compound, space group, case, method, remark, result
clean W(110) surface, -, "reaction Hf(MeCp)2Me(OMe) → C14H19HfO* + H* (by C-H scission; Hf(MeCp)2Me(OMe) = methoxo(methyl)bis(methylcyclopentadienyl)hafnium) at a full inhibitor layer of butanethiol (bound by BuSH → C4H9* + S* + ½ H2; 2.7 per nm²), 1.48 nm² supercell, gas pressure 10 Pa", transition-state theory on optB88-vdW//r2SCAN+rVV10, not checked against measurements; assumes that the H is carried off; with estimated vibrations, "log10(net TOF / s⁻¹) at 150 °C, without competing reactions -4.0; log10(net TOF / s⁻¹) at 250 °C, without competing reactions -4.1; log10(net TOF / s⁻¹) at 350 °C, without competing reactions -4.1"
amorphous InGaZnO4, -, "O atom (bonded to 2 In and 1 Ga; 2.93 Å from the defect) at an O vacancy holding one H (charge -1; as H on metal; the missing O was bonded to 3 In and 1 Zn; nearest metals Zn at 1.6 Å, In at 2.0 Å, In at 2.3 Å, In at 2.5 Å and Ga at 3.6 Å)", LAK on r2SCAN geometries, "such values missed their lab check; a learned potential made the glass; metals trap two of the electrons, and in HSE06 such forms are almost never as stable as charge +1", C_Q (e²qQ/h) of ¹⁷O 4.04 MHz
the reaction Ni(CO)2* → Ni(CO)* + CO* on Ni(111), -, -, harmonic transition-state theory on optB88-vdW//rev-vdW-DF2, the same calculation in rev-vdW-DF2 missed its lab check on barriers, "decadic logarithm of the forward rate coefficient in s⁻¹ at 200 °C 10.5; decadic logarithm of the forward rate coefficient in s⁻¹ at 300 °C 10.8; decadic logarithm of the forward rate coefficient in s⁻¹ at 400 °C 11.1; log10 of the reverse rate coefficient in s⁻¹ per surface site at 300 °C, for unit coverages of the reacting species 11.2"
electron-induced dipolar dissociation of gaseous SnCl3Br into Br⁻ and SnCl3⁺, -, -, B2GP-PLYP-D3(BJ)//ωB97X-D3(BJ), not checked against measurements, 0 K thermochemical threshold energy 8.45 eV
bare Mo(110), -, "C atom (in C2H6Al; bonded to 3 H and Al) of the adsorbed product of the step AlMe3 → AlMe2* + Me*, coverage 0.89 per nm²", PBEsol ΔSCF on r2SCAN+rVV10 geometries, "its lab check passed, but had no case like this; the product may have lower forms", binding energy Eb of the carbon 1s level with respect to the Fermi energy after calibration to one experimental line 283.41 eV
aqueous reaction CH3C(O)OOH + SiF3(Si(SiH3)3) → CH3COOH + SiF3(OSi(SiH3)3), -, "1 molar in pure water, molecules treated as undissociated, explicit solvent omitted", PBE0-D3(BJ)/SMD//B3LYP-D4, checked against only a few measurements, Gibbs free energy of reaction at 25 °C -475.6 kJ mol⁻¹
amorphous oxide with a metal composition of In:Ga:Zn = 10:1:1, -, "In atom (bonded to 5 O at 2.07 to 2.28 Å) (the higher in coupling of 2 such), quenched structure 1, no defects", r2SCAN with semicore states, "such values missed their lab check, which had only other elements; a learned potential made the glass", C_Q(¹¹⁵In) 262 MHz
"SiMe3Cl adsorbed on fluorinated monoclinic HfO2(001), with 7.6 bridging F per nm²", -, "adsorbed without dissociation, 0.95/nm²", r2SCAN+rVV10, "one of several forms of this termination; the surface is metastable, as it has a lower form; at best metastable, as a reacted form is lower in r2SCAN+rVV10", "shortest interfacial Cl-Hf bond, adsorbate Cl to substrate Hf 2.81 Å; largest-magnitude change in Si-Cl bond length on adsorption (signed) 0.055 Å"
"3C-SiC:Te (F-43m, 1.56% of C sites, [Te] = 7.6×10²⁰ cm⁻³)", -, "neutral dopants in a periodic supercell, undoped r2SCAN lattice parameters, without SOC", HSE06 on r2SCAN geometries, not checked against measurements, number of free electrons per dopant atom 2; computed energy gap of the pure host crystal 2.223 eV
gaseous Rh(cyclo[CH2CH2CHCHCH2CHCHCH])Cp, -, -, ωB97M-V//ωB97X-D3(BJ), -, GS spin multiplicity 2
gas-phase ion-pair formation e⁻ + nBuSH → CH3CH2CH2CHSH⁺ + H⁻ + e⁻, -, parent molecule: 1-butanethiol, PBE0-D3(BJ)//ωB97X-D3(BJ), not checked against measurements, 0 K thermochemical threshold energy 9.96 eV
gas-phase DEA channel TaO(NH2)2 + e⁻ → TaO(NH2)⁻ + NH2, -, -, PBE0-D3(BJ)//ωB97X-D3(BJ), not checked against measurements, 0 K thermochemical threshold energy 3.66 eV
amorphous Al2O3 with 7.2 OH per nm², -, "reaction [C6H6N]* + Mo(MeCp)(CO)2(NO) → [C6H6N]Mo(MeCp)(CO)(NO)* + CO (Mo(MeCp)(CO)2(NO) = dicarbonyl(methylcyclopentadienyl)(nitrosyl)molybdenum) at a full inhibitor layer of aniline (bound by aniline + OH* → C6H6N* + H2O; 4.5 per nm²), less one molecule per cell,, 1.11 nm² cell, gas at 10 Pa", transition-state theory on r2SCAN+rVV10, not checked against measurements; an unconfirmed saddle; one patch of a glass that a learned potential made; the slab has a lower form; with estimated vibrations, "Arrhenius activation energy for reaction from the adsorbed state (250 °C) 2.12 eV; log10 of the forward prefactor in s⁻¹ at 250 °C, with the adsorbed state as the initial state 11.3; base-10 logarithm of the unimolecular rate constant from the adsorbed state in s⁻¹ at 250 °C -9.1; log10 of the back-reaction rate constant in s⁻¹ at 250 °C 2.0; base-10 logarithm of the reactive sticking coefficient, 250 °C -21.9"
ordered Hf0.5Zr0.5O2, #7, "vacancy on the O sublattice neighboring a Mg dopant on a Hf site, polar orthorhombic phase, Hf and Zr in alternate (001) planes, charge -2, on the O site with 2 Hf at 2.13 to 2.25 Å and 2 Zr at 2.13 to 2.26 Å, atom: Mg with 6 O at 2.05 to 2.22 Å, part of the defect", HSE06 ΔSCF on r2SCAN geometries, "such values missed their lab check, which had only other elements; the frozen core may make Mg's shifts 10 to 20% too large", Mg 2p XPS chemical shift vs. Mg on the Hf site (q = -2) -0.31 eV
the gas-phase ion-pair formation e⁻ + CF3OCH3 → CF3O⁻ + CH3⁺ + e⁻, -, parent molecule: methyl trifluoromethyl ether, PBE0-D3(BJ)//ωB97X-D3(BJ), not checked against measurements, 0 K thermochemical threshold energy 9.64 eV
β-Si3N4(0001) with no adsorbed species, -, "band of the antisymmetric deformation of CH3 bonded to C (mixed with the antisymmetric deformation of CH3 bonded to N; scissor of CH2 bonded to C and N; 10 modes per cell) at the reacting site after the step Hf(NEtMe)4 → Hf(NEtMe)3* + NEtMe*, cell area 1.5 nm²", r2SCAN+rVV10, such values missed their lab check in r2SCAN+rVV10; the product may have lower forms, intensity-weighted ⟨ν̃_harm⟩ 1463 1/cm; harmonic wavenumber ν̃ of the deuterated analogue (D instead of H) 1056 1/cm
dissociative attachment process e + CoF2(NH2) → F + CoF(NH2)⁻ in the gas phase, -, -, ωB97M-V//ωB97X-D3(BJ), not checked against measurements, 0 K thermochemical threshold energy 1.85 eV
F at an interstitial site in amorphous In-Ga-Zn oxide (In:Ga:Zn = 1:3:6 at. ratio), -, "site where it relaxes to a fluoride ion in charge state -1, d(F–Zn) = 2.11, 2.35 Å, d(F–In) = 2.15 Å, EF = E_CBM, μ_F = ½E(F2)", HISS, a learned potential made the glass; not checked against measurements; one site in one model, "E_form, charge state -1 -4.14 eV"
"adsorbate-free, SrO-terminated (001) slab of tetragonal SrTiO3", -, "etch step CHF3(g) → CHF2 (on 1 O and 2 Sr) + F (on 4 Sr and 1 Ti) (CHF3 breaking its C-F bond), 1.21 nm² surface cell", HSE06-D3(BJ)//r2SCAN+rVV10, not checked against measurements, reaction energy ΔEr from the isolated reactants to the product -2.97 eV
tetragonal diplatinum silicide, -, -, RPBE, not checked against measurements, "G/A (ballistic) across (001) 0.956 ×10¹⁵ S/m²; G/A (ballistic) across (100) 0.489 ×10¹⁵ S/m²; G/A (ballistic) across (110) 0.536 ×10¹⁵ S/m²; G/A (ballistic) across (101) 0.677 ×10¹⁵ S/m²; G/A (ballistic) across (111) 0.611 ×10¹⁵ S/m²; ballistic conductance per area, mean over all planes 0.674 ×10¹⁵ S/m²"
O at an interstitial site in amorphous In-Ga-Zn oxide (In:Ga:Zn = 1:2:1 at. ratio), -, "at a site where it rests at charge 0 as a peroxide ion, with O bonded to In at 2.14 Å, In at 2.20 Å, and O bonded to Zn at 2.01 Å, Zn at 2.21 Å, In at 2.25 Å, Fermi level at the conduction band minimum, against ½O2", HISS, "a learned potential made the glass; not checked against measurements, and a related check on crystals missed; one site in one model", "E_form, charge state 0 0.49 eV; E_form, charge state -2 -1.87 eV"
BH overlayer on Ru(0001), -, surface cell area 1.02 nm², optB88-vdW//rev-vdW-DF2, -, "average formation energy per adsorbate at a coverage of 21.6 nm⁻², relative to gas-phase BH3 and H2 -1.35 eV; average formation energy per adsorbate at a coverage of 23.6 nm⁻², relative to gas-phase BH3 and H2 -1.26 eV"
Mo(CO)6 adsorbate on hexagonal La2O3(0001) bearing 10.0 OH per nm² from hydroxylation, -, "adsorbed without dissociation, 0.83/nm²", rev-vdW-DF2//r2SCAN+rVV10, "not checked against measurements; one of several forms of this termination; the surface is metastable, as it has a lower form; a bond of the surface opens", adsorption energy (negative if bound) -1.07 eV
elemental tantalum, #229, "freestanding 0.48-nm-thick (111)-oriented thin film, thickness of 5 atomic planes", PBEsol + non-self-consistent spin-orbit coupling on rescaled r2SCAN geometries, functionals differ widely on its moments, DOS at EF 1.01 states/(eV atom)